Crystal & Space group & observed & Functional & Shear modulus [GPa] & Young's modulus [GPa] \\
\hline
orthorhombic AlAs & Pbam & AlAs (F-43m): shear modulus = 42.4 GPa, Young's modulus = 116 GPa & r2SCAN meta-GGA & 39 & 98 \\